Simulation summary

amorphous Hf73Y20Al7 oxide by r²SCAN (remark: a learned potential made the glass) → static dielectric constant ε0 19.4
Al13.1Hf9.2Zr7.5Si5.7O64.5 glass by r²SCAN (remark: a learned potential made the glass) → static dielectric constant ε0 12.6